DFT results

| crystal | symmetry | case | experiment | method | remark | result |
|---|---|---|---|---|---|---|
| BaScAs | P4/nmm | - | - | DFT (PBEsol) | without LO-TO splitting | highest zone-center phonon 278 cm-1 |
| PtAg2Hg2Cu3 | Pmmm | - | - | AM05 | - | density of states within about 0.4 eV of the Fermi level 0.307 states/eV per atom |
| (100)-oriented ordered Mn2Ga0.5Al2.5 surface | C2/m | 17.7 Å thick film | - | HSE06 hybrid DFT | - | calculated band gap 0.00 eV |
| InGa3NAs3 | Pm | neutral As vacancy (next to 2 Ga and 2 In), 32-atom supercell, elemental reference states | - | PET-MAD-S 1.6 (machine-learned potential) | - | formation energy 1.25 eV |
| (100)-oriented BaIrSnGe surface | P4/nmm | 4.2 Å thick film | - | DFT-LDA | doubtful | density of states within about 0.2 eV of the Fermi level 0.494 states/eV per atom |
| Pb2HfRuO6 | I4/m | - | - | DFT (PBEsol) | - | volume 12.9 Å³/atom |
| Ti4Nb3 | I4/mmm | - | - | HISS | - | calculated band gap 0.00 eV |
| YRuP | P-62m | Au-on-Ru substitution, 1-in-9 replacement | - | MACE-MPA-0 (machine-learned potential) | - | substitution energy 0.46 eV |
| super-Cmcm indium(III) antimonide | - | Ru-on-In substitution (site 1 of 2), 1-in-12 replacement | - | r2SCAN meta-GGA | doubtful | density of states within about 0.4 eV of the Fermi level 0.429 states/eV per atom |
| (110)-oriented Ti4MoIr5 surface | P4/mmm | 8.1 Å thick film | - | DFT (PBEsol) | - | density of states within about 0.2 eV of the Fermi level 0.952 states/eV per atom |
| La2GaSi3 | Fmmm | K-on-La substitution (next to 4 Ga and 8 Si), doped with 25% potassium | - | r2SCAN meta-GGA | - | density of states within about 0.4 eV of the Fermi level 0.480 states/eV per atom |
| Cu2SiTe3 | Cc | (010) surface, 6.2 Å film | - | HISS | - | calculated band gap 0.00 eV |
| (001)-oriented iron metagermanate clinopyroxene surface | C2/c | 7.5 Å thick film | - | r2SCAN+rVV10 | doubtful: the run may have ended in a false, metastable or unconverged electronic or spin state | calculated band gap 0.00 eV |
| VMo4GeSi2 | C2/c | Al-on-Ge substitution, 1-in-4 replacement | - | DFT-LDA | - | density of states within about 0.4 eV of the Fermi level 0.605 states/eV per atom |
| A15 W3Si | - | Ge-on-Si substitution, doped with 25% germanium | - | HSE06 hybrid DFT | - | density of states within about 0.4 eV of the Fermi level 0.362 states/eV per atom |
| Mn2Ga2Se5 | P-3m1 | sheet, 1 layer | - | rVV10 | not the ground state | calculated band gap 0.00 eV |
| perovskite yttrium scandate | - | Nb-on-Y substitution, doped with 12.5% niobium | YScO3 (phase not stated): band gap 5.8 eV (film, co-sputtered on Ge) | HSE06 hybrid DFT | - | calculated widest gap near the Fermi level 3.333 eV; calculated gap between filled and empty levels 2.233 eV; net spin moment of the cell 2 μB; largest spin moment on one atom 1.204 μB |
| Zr3Cr8Al | P3m1 | Hf-on-Zr substitution (next to 12 Cr and 4 Zr), 1-in-9 replacement | - | r2SCAN+SOC | - | substitution energy -0.25 eV |
| GaGe2Sb | I-42d | neutral antisite Ga on the Ge sublattice, 32-atom simulation cell | - | optB88-vdW | - | density of states within about 0.4 eV of the Fermi level 0.138 states/eV per atom |
| (110)-oriented Ba2Ti3Se8 surface | C2/m | 6.6 Å thick film | - | r2SCAN meta-GGA | - | mean distance to the nearest neighbour 2.562 Å; distance between the film's outermost nuclei 4.483 Å; shortest distance between two atoms 2.338 Å |
| Hf5SSe8Te | Cm | 2D slab, 2-layer | - | r2SCAN+D3(BJ) | - | calculated band gap 0.79 eV |
| Nb2SbO7F | Cmmm | - | - | SevenNet-0+D3(BJ) (machine-learned potential) | - | formation energy -2.25 eV/atom |
| (11-20)-oriented Sc4Au2AgGa surface | R-3m | 4.7 Å thick film | - | PET-OMat-S (machine-learned potential) | - | surface energy 1.04 J/m2 |
| (010)-oriented Ag2CdSiSeTe3 surface | Cm | 8.8 Å thick film | - | HSE06 hybrid DFT | - | surface energy 0.31 J/m2 |